Computed values

C3 Si2 Sn3 in No. 42 by PET-OMat-S (machine-learned potential) => formation energy per atom 0.6 eV atom⁻¹
As2 La4 Ni4 P1 Sb1 in No. 44 by HSE06 => V/N 21 Å3/atom
Ca2 Mn1 Ni2 in No. 12 by HSE06 => DOS near EF (about ±0.4 eV) 0.372 states/eV per atom, maximum atom-resolved spin moment 4.361 μ_B
Al1 In4 N2 Sb3 in No. 160 by MS1 => DOS near EF (about ±0.2 eV) 0.220 states/eV per atom